[r²SCAN+rVV10] a-SiO2 surface at a coverage of 4.1 OH/nm², band of the bend of OH bonded to Si (mixed with the motion of the slab's own bonds; the 3rd highest in wavenumber of 3 such; one mode per cell) at the reacting site before the step O-H* + SiMe3(NMe2) → O-SiMe2(NMe2)* + CH4, cell area 1.5 nm² (remark: such values missed their lab check in r2SCAN+rVV10; one small patch, and a learned potential made the glass; less sure, as it couples to atoms that were held): harmonic frequency ω = 832 cm^-1
[r²SCAN+rVV10] Ru(0001) with no preadsorbed species, band of the rock of CH3 bonded to three Ru (the higher in wavenumber of 2 such; one mode per cell) at the reacting site after the step OMe* → O* + CH3* (earlier: OMe is adsorbed alone), cell area 1.0 nm² (remark: such values missed their lab check in r2SCAN+rVV10; the product may have lower forms): harmonic frequency ω = 479 cm^-1, harmonic wavenumber with deuterium substituted for hydrogen = 360 cm^-1
[rev-vdW-DF2] bare (110) surface of GaAs, band of the antisymmetric N-C stretch of CH3 bonded to N (one mode per cell) at the reacting site after the step SiMe3(NMe2) → SiMe3* + NMe2*, cell area 1.4 nm² (remark: the product may have lower forms): harmonic frequency ω = 1170 cm^-1
[HSE06 at r²SCAN's lattice] tetragonal rutile SnO2, gallium at the tin position neighboring nitrogen at the oxygen position, charge +4, C1 symmetry, local vibrational mode: the highest of 4 found about its light atoms (remark: its lab check passed, but had no case like this): harmonic frequency ω = 1373 cm^-1
[RPBE at r²SCAN's lattice] zinc-blende GaP, silicon at the gallium position neighboring a missing gallium atom, charge -2, Cs symmetry, local vibrational mode: the highest of 4, mainly a stretch of P-Si: harmonic vibrational frequency (64-site supercell, single k-point) = 480 cm^-1
[HSE06 at r²SCAN's lattice] alpha-GaN, iron at the gallium position neighboring a nitrogen interstitial, charge 0, Cs symmetry, local vibrational mode: the 3rd highest of 4, in a phonon gap (remark: its lab check passed, but had no case like this): harmonic frequency ω = 452 cm^-1
[r²SCAN+rVV10] Mo(110) with no preadsorbed species, band of the up-and-down vibration of H bonded to three Mo (mixed with the in-plane vibration of H bonded to three Mo; one mode per cell) at the reacting site before the step OMe* + H* → MeOH (earlier: MeOH dissociates at a bond to H), cell area 1.1 nm² (remark: such values missed their lab check in r2SCAN+rVV10): harmonic frequency ω = 1150 cm^-1, harmonic wavenumber with deuterium substituted for hydrogen = 814 cm^-1
[r2SCAN] zinc-blende InP, beryllium at the indium position neighboring oxygen at the phosphorus position, charge +2, Cs symmetry, local vibrational mode: the 3rd highest of 8 found about its light atoms, an asymmetric P-Be-P stretch: harmonic frequency ω = 568 cm^-1, harmonic vibrational frequency (64-site supercell, single k-point) = 585 cm^-1
[RPBE at r²SCAN's lattice] tetragonal ZrSiO4 (I41/amd), fluorine at the oxygen position neighboring phosphorus at the silicon position, charge 0, Cs symmetry, local vibrational mode: the only one, mostly of atoms other than the defect's P and F, in a phonon gap (remark: its lab check passed, but had no case like this): harmonic frequency ω = 825 cm^-1
[r2SCAN] diamond-cubic Ge (Fd-3m), N on Ge's site next to interstitial O, at the measured lattice, charge 0, C1 symmetry, local vibrational mode: the highest of 4, an asymmetric Ge-O-Ge stretch (remark: the cell may be too small): harmonic frequency ω = 837 cm^-1, harmonic vibrational frequency (64-site supercell, single k-point) = 848 cm^-1, ω_harm (¹⁶O→¹⁸O at defect O) = 794 cm^-1
[rev-vdW-DF2] amorphous InGaZnO4 with 6.9 OH per nm², band of the O-H stretch of OH bonded to In and Zr (mixed with the O-H stretch of OH bonded to Ga; one mode per cell) at the reacting site after the step O-ZrCl3* + H2O → O-ZrCl2(OH)* + HCl (earlier: ZrCl4 binds at O-H and loses Cl as HCl), 1.2 nm² cell (remark: such values missed their lab check in r2SCAN+rVV10; one small patch, and a learned potential made the glass; other bonds also changed, which the equation doesn't show; the product may have lower forms): harmonic frequency ω = 3683 cm^-1
[PBEsol at r²SCAN's lattice] CuAu-I ordered In0.5Ga0.5As (P-4m2), silicon at the indium position neighboring a missing gallium atom, In and Ga in alternate (001) planes (the real alloy is mostly random), charge -2, C1 symmetry, local vibrational mode: the highest of 3: harmonic vibrational frequency (64-site supercell, single k-point) = 372 cm^-1
[rev-vdW-DF2] β-Si3N4(0001) with 6.0 NH2/nm² and 6.0 NH/nm², band of the scissor of CH2 bonded to C and Si (one mode per cell) at the reacting site after the step N-H* + Si(nPr)(OMe)3 → N-Si(nPr)(OMe)2* + MeOH, cell area 1.5 nm² (remark: such values missed their lab check in r2SCAN+rVV10; the product may have lower forms): harmonic frequency ω = 1397 cm^-1
[HSE06 at r²SCAN's lattice] 4H-SiC (P63mc), Mg on Si's site next to vanadium (V, which isn't a vacancy) on Si's site, 4H polytype, charge +1, Cs symmetry, local vibrational mode: the highest of 4, mostly of atoms other than the defect's Mg, in a phonon gap (remark: its lab check passed, but had no case like this): harmonic frequency ω = 664 cm^-1
[PBEsol] hydroxylated monoclinic HfO2(001), with 7.6 bridging OH per nm², band of the bend of OH bonded to two Hf (the 3rd highest in wavenumber of 3 such; 3 modes per cell) at the reacting site before the step O-H* + O-HfCl3* → (O)2HfCl2* + HCl (earlier: HfCl4 binds at O-H and loses Cl as HCl; one surface proton had also moved), 1.1 nm² cell (remark: such values missed their lab check in r2SCAN+rVV10): intensity-weighted centroid of the harmonic frequencies = 748 cm^-1
[HSE06 at r²SCAN's lattice] monoclinic ZrO2 (P21/c), N on O's site next to Sr on Zr's site, charge +3, at a 3-fold site of O, C1 symmetry, local vibrational mode: the highest of 2 (remark: its lab check passed, but had no case like this): harmonic frequency ω = 1391 cm^-1
[rev-vdW-DF2] otherwise H-covered Si(110), band of the umbrella of SiH3 bonded to Si (one mode per cell) at the reacting site after the step SiH3CH3(g) → SiH3* + CH3* (at two bonded surface atoms (bare Si and bare Si)), 1.3 nm² cell (remark: the product may have lower forms): harmonic frequency ω = 838 cm^-1
[r²SCAN+rVV10] Al(111) with no preadsorbed species, gain peak (mostly the C-H stretch of CH3 bonded to N; the lower in wavenumber of 2 such) in the infrared difference spectrum (after less before, reacting groups only, field normal to the surface, 20 cm-1 line width) of the step SiMe3(NMe2) → SiMe3* + NMe2*, cell area 1.1 nm² (remark: such values missed their lab check in r2SCAN+rVV10; the product may have lower forms): harmonic frequency ω = 2907 cm^-1
[PBEsol at r²SCAN's lattice] rutile GeO2, nitrogen at the oxygen position neighboring nitrogen at the oxygen position, charge +2, C1 symmetry, local vibrational mode: the only one found about its light atoms, mainly a stretch of N-N (remark: its lab check passed, but had no case like this): harmonic frequency ω = 1592 cm^-1
[HSE06 at r²SCAN's lattice] corundum (Al2O3), carbon at the aluminum position neighboring chlorine at the oxygen position, charge +1, C1 symmetry, local vibrational mode: the 2nd highest of 3 (remark: its lab check passed, but had no case like this): harmonic frequency ω = 1072 cm^-1
[PBEsol at r²SCAN's lattice] wurtzite AlN (P63mc), B on Al's site next to interstitial N, charge +3, Cs symmetry, local vibrational mode: the highest of 5, shared by the defect's N and B (remark: the structure may be metastable in r2SCAN): harmonic frequency ω = 1347 cm^-1
[PBEsol] 2H-WSe2, nitrogen at the selenium position neighboring a missing selenium atom, 2H polytype, at the measured lattice, charge 0, C1 but nearly C3v symmetry, local vibrational mode: the highest of 3, mainly a stretch of W-N: harmonic frequency ω = 690 cm^-1
[PBEsol] Ir(111) with no preadsorbed species, band of the C-C stretch of CH3 bonded to C (mixed with the antisymmetric deformation of CH3 bonded to C; one mode per cell) at the reacting site after the step Pt(MeCp)Me3 → Pt(MeCp)Me2* + Me*, cell area 1.0 nm² (remark: such values missed their lab check in r2SCAN+rVV10; other bonds also changed, which the equation doesn't show; the product may have lower forms): harmonic frequency ω = 1438 cm^-1
[HSE06] tungstenite (WS2) (P63/mmc), niobium at the tungsten position neighboring interstitial hydrogen, 2H polytype, at the measured lattice, charge 0, C2v symmetry, local vibrational mode: the 2nd highest of 5: harmonic frequency ω = 1602 cm^-1
[PBEsol at r²SCAN's lattice] zinc-blende SiGe (F-43m), B on Ge's site next to a vacancy of Si, an ordered alloy, charge -1, C3v symmetry, local vibrational mode: the highest of 3, 2-fold degenerate (remark: the ground state's spin is unsure; another spin is lower in r2SCAN): harmonic vibrational frequency (64-site supercell, single k-point) = 687 cm^-1
[PBEsol at r²SCAN's lattice] C (Fd-3m), Al on C's site next to N on C's site, charge -2, Cs symmetry, local vibrational mode: the only one: harmonic vibrational frequency (96-site supercell, single k-point) = 1520 cm^-1
[r²SCAN+rVV10] bare TiN(100), gain peak (mostly the antisymmetric deformation of CH3 bonded to Si; the lower in wavenumber of 2 such) in the infrared difference spectrum (after less before, reacting groups only, field normal to the surface, 20 cm-1 line width) of the step SiMe3Cl → SiMe3* + Cl*, 1.2 nm² cell (remark: such values missed their lab check in r2SCAN+rVV10; the product may have lower forms): harmonic frequency ω = 1433 cm^-1
[HSE06 at r²SCAN's lattice] cubic MgO (Fm-3m), boron at the magnesium position neighboring scandium at the magnesium position, charge -1, Cs symmetry, local vibrational mode: the only one, mainly a stretch of O-B (remark: its lab check passed, but had no case like this): harmonic frequency ω = 1145 cm^-1